Simulation summary

We ran r²SCAN+SOC on a (110)-oriented surface of IrRhZnGa in F4̄3m (8.5 Å thick film) and found that its surface energy is 1.94 J/m2.

When a (100)-oriented surface of AuAl in Pnma (9.3 Å thick film) is calculated with HSE06 (remark: doubtful: it includes the strain energy of another functional's geometry), the surface energy is 1.24 J/m2.

We ran PBEsol on a (001)-oriented surface of CrSbS₃ in Pnma (12.5 Å thick film) and found that its surface energy is 0.20 J/m2.

When the (100) surface of AgAlS2 in Pna21 (16.4 Å film) is calculated with r²SCAN+D4, the surface energy is 0.66 J/m2.

We ran HSE06 on a (101̄0)-oriented surface of Co₅Al in P6̄2m (14.9 Å thick film) (remark: doubtful: it includes the strain energy of another functional's geometry) and found that its surface energy is 1.23 J/m2.

When a (112̄0)-oriented surface of CuAlF₆ in R3̄ (9.7 Å thick film) is calculated with LDA+U (remark: doubtful: it includes the strain energy of another functional's geometry), the surface energy is 1.13 J/m2.

When a (112̄0)-oriented surface of In₄P₃Sb in R3m (10.7 Å thick film) is calculated with r²SCAN+D3(BJ)+SOC, the surface energy is 0.67 J/m2.

When the (11-20) surface of CaLaPd4Ga2 in P-6m2 (4.4 Å film) is calculated with PET-OMAD-S (machine-learned potential), the surface energy is 0.99 J/m2.

We ran r²SCAN+rVV10 on a (112̄0)-oriented surface of CoCuSn₄ in R3̄m (8.8 Å thick film) and found that its surface energy is 0.87 J/m2.

We ran LDA on the (001) surface of BeP2 in P41212 (12.7 Å film) (remark: doubtful: it includes the strain energy of another functional's geometry) and found that its surface energy is 0.96 J/m2.

When the (100) surface of In3Sn in I4/mmm (9.4 Å film) is calculated with HISS (remark: doubtful: it includes the strain energy of another functional's geometry), the surface energy is 0.44 J/m2.

We ran vdW-DF3-opt1 on a (110)-oriented surface of Cs₃Te₂Se₂ in P1̄ (13.1 Å thick film) (remark: doubtful: it includes the strain energy of another functional's geometry) and found that its surface energy is 0.19 J/m2.

We ran HSE06 on a (101)-oriented surface of Cd₂GeSe₄ in I4̄2m (21.0 Å thick film) and found that its surface energy is 0.22 J/m2.

When a (101̄0)-oriented surface of ZrNi₂Si in P6₃/mmc (3.4 Å thick film) is calculated with PBEsol, the surface energy is 2.80 J/m2.

We ran PET-OMAD-S (machine-learned potential) on a (100)-oriented surface of TaNbIn in I4mm (8.7 Å thick film) and found that its surface energy is 2.20 J/m2.

When a (010)-oriented surface of Ti₃Ru in Immm (6.7 Å thick film) is calculated with PET-OMAD-S (machine-learned potential), the surface energy is 2.11 J/m2.

We ran BEEF-vdW on the (11-20) surface of HgInPSe in R3m (8.4 Å film) (remark: doubtful: it includes the strain energy of another functional's geometry) and found that its surface energy is 0.36 J/m2.

We ran HSE06 on a (112̄0)-oriented surface of CrWN₂ in R3m (7.1 Å thick film) (remark: not the ground state; doubtful: it includes the strain energy of another functional's geometry) and found that its surface energy is 1.98 J/m2.

When a (100)-oriented surface of NbWB in Cmcm (8.1 Å thick film) is calculated with r2SCAN, the surface energy is 4.16 J/m2.

When a (110)-oriented surface of TaNbNi in Fmmm (8.4 Å thick film) is calculated with r2SCAN, the surface energy is 2.75 J/m2.

When a (001)-oriented surface of In₂Al in C2/c (6.7 Å thick film) is calculated with PET-MAD-S 1.6 (machine-learned potential) (remark: doubtful), the surface energy is 0.50 J/m2.

We ran MACE-MPA-0 (machine-learned potential) on the (100) surface of IrAlO4 in Cmmm (9.3 Å film) and found that its surface energy is 1.60 J/m2.

When a (100)-oriented surface of CsAlH₂ in Cmcm (11.9 Å thick film) is calculated with PBEsol, the surface energy is 0.32 J/m2.

When a (100)-oriented surface of FrNa₂P in Pmmn (9.9 Å thick film) is calculated with r2SCAN, the surface energy is 0.38 J/m2.